Simulation summary

Compound; System; Method; Remark; Result
Mo (110), bare; "Mo(CO)6 adsorbed on a full inhibitor layer of 3-hexyne (bound by hexyne → C6H9* + ½ H2; 3.3 per nm²), less one molecule per cell,, slab cell with a surface area of 1.54 nm²"; r²SCAN+rVV10; -; "shortest distance from the molecule's O to the surface's Mo 2.40 Å; Mo height of the precursor above the pristine layer's top heavy atom 1.9 Å; q_Bader of the adsorbed molecule -0.18 e"
Ru (0001), bare; "reaction [C6H6N]* + Hf(MeCp)2Me2 → Me* + [C6H6N]Hf(MeCp)2Me* (Hf(MeCp)2Me2 = dimethylbis(methylcyclopentadienyl)hafnium) at a full inhibitor layer of aniline (bound by aniline → C6H6N* + ½ H2; 1.9 per nm²), slab cell with a surface area of 1.57 nm²"; r²SCAN+rVV10; "not checked against measurements; an unconfirmed saddle"; "transition-state energy relative to the separated reactants -0.59 eV; surface reaction barrier starting from the adsorbed state 0.44 eV"
amorphous HfO2 with 6.7 OH per nm²; reaction Si3H8 → SiH2(SiH3)* + SiH3*, 1.19 nm² cell, gas at 10 Pa; transition-state theory on optB88-vdW//r²SCAN+rVV10; "r2SCAN+rVV10 missed its lab check on sticking probabilities; a higher saddle may lie on the way; a lower path may exist; one patch of a glass that a learned potential made; other bonds change too; with estimated vibrations"; log10[k(250 °C)/s⁻¹] for the adsorbed precursor state reacting -0.4
W (110), bare; "tetrakis(dimethylamido)hafnium adsorbed on a full inhibitor layer of octylphosphonic acid (bound by OctPO3H2 → PC8H18O3* + ½ H2; 5.4 per nm²), slab cell with a surface area of 1.48 nm²"; transition-state theory on optB88-vdW//r²SCAN+rVV10; "not checked against measurements; with estimated vibrations"; "lg(k_des/s⁻¹), molecular desorption, T = 150 °C 10.5; lg(k_des/s⁻¹), molecular desorption, T = 250 °C 12.2"
Cu (111), bare; "tricarbonyl(1,3-cyclohexadiene)ruthenium adsorbed on a full inhibitor layer of acetylacetone (enol) (bound by Hacac → C5H7O2* + ½ H2; 2.7 per nm²), less one molecule per cell,, slab cell with a surface area of 1.48 nm²"; optB88-vdW//r²SCAN+rVV10; "not checked against measurements; the inhibitors move aside, over an unknown barrier"; E_ads of the molecule (negative = bound) -1.06 eV
amorphous SiO2 with 4.1 OH per nm²; (1,3-cyclohexadiene)(methylcyclopentadienyl)iridium adsorbed, 1.45 nm² cell; transition-state theory on r²SCAN+rVV10; "not checked against measurements; one patch of a glass that a learned potential made; the slab has a lower form"; "k_B T² d ln k_des/dT for molecular desorption at 250 °C 1.01 eV; log10 A (s⁻¹), molecular desorption, 250 °C 17.9; lg(k_des/s⁻¹), molecular desorption, T = 150 °C 5.9; lg(k_des/s⁻¹), molecular desorption, T = 250 °C 8.2; lg(k_des/s⁻¹), molecular desorption, T = 350 °C 9.8; lg(k_des/s⁻¹), molecular desorption, T = 450 °C 10.9"
bare TiN(100); "MoOCl4 adsorbed on a full inhibitor layer of 3-hexyne (bound by hexyne → C6H9* + ½ H2; 2.8 per nm²), less one molecule per cell,, 1.78 nm² cell"; transition-state theory on r²SCAN+rVV10; "not checked against measurements; its electronic state is in doubt; with estimated vibrations"; "k_B T² d ln k_des/dT for molecular desorption at 400 °C 5.35 eV; log10 A (s⁻¹), molecular desorption, 400 °C 18.9; lg(k_des/s⁻¹), molecular desorption, T = 250 °C -32.7; lg(k_des/s⁻¹), molecular desorption, T = 400 °C -21.2; lg(k_des/s⁻¹), molecular desorption, T = 550 °C -13.9"
Pt (111), bare; "MoO2Cl2 adsorbed on a full inhibitor layer of butylphosphonic acid (bound by BuPO3H2 → PC4H10O3* + ½ H2; 4.8 per nm²), slab cell with a surface area of 1.67 nm²"; optB88-vdW//r²SCAN+rVV10; not checked against measurements; E_ads of the molecule (negative = bound) -0.73 eV